DFT results

compound  space group  functional  bulk modulus [GPa]  experiment
InSnO2  C2/m  MACE-MPA-0 (machine-learned potential)  104  -
MgCd3Te2Se2  Cmm2  PBEsol+D3(BJ)  50  -
HfZrMoS6  P312  rev-vdW-DF2  43  -
Y2GaSnGe  Cm  r2SCAN  73  -
CrFeSi  F-43m  SevenNet-0 (machine-learned potential)  190  -
La3LuTe2SeS  Pm  r2SCAN  68  -
ZnGa2SeTe3  P1  PBEsol  36  -
Ti2CSn  C2/m  PBEsol  141  Ti2CSn (MAX 211): bulk modulus 152 GPa (anvil cell compression)